DFT results

r²SCAN+SOC run on TaNiGa [P31m, no. 157] finished: density of states within about 0.4 eV of the Fermi level = 0.518 states/eV per atom
r²SCAN run on Ta7Fe6 [R-3m, no. 166] (remark: doubtful) finished: formation energy = -0.07 eV/atom
r²SCAN+D4 run on cristobalite silicon dioxide [P4_12_12, no. 92], (101)-oriented surface, 8.2 Å thick film finished: ionization energy = 9.02 eV; vs experimental value: SiO2 (amorphous): ionisation energy = 9.4 eV
r²SCAN run on AgGe2As3 [Cc, no. 9], Si at the As position (site 1 of 3), site fraction 1/18 finished: lattice constant a = 7.019 Å, lattice constant b = 12.30 Å, lattice constant c = 6.959 Å, mean distance from the doped site to its 4 nearest neighbours = 2.412 Å, change in volume per atom = -0.582 %
PET-OMat-S (machine-learned potential) run on LaGaSe2 [C2, no. 5], neutral Se on the Ga site, 32-site supercell, all Δμ = 0 relative to the elemental phases finished: formation energy = 1.29 eV
HSE03 run on AuAsTe, (010) film, about 8 Å thick (on the ordered crystal's own axes), with P for the outermost As finished: calculated band gap = 0.00 eV
r²SCAN run on L10 AuCu [P4/mmm, no. 123], Cd at the Au position, site fraction 1/16 finished: density of states within about 0.4 eV of the Fermi level = 0.272 states/eV per atom
GGA-PBEsol run on CaRh2Ge2 [I4/mmm, no. 139], (100)-oriented surface, 6.2 Å thick film finished: work function = 4.26 eV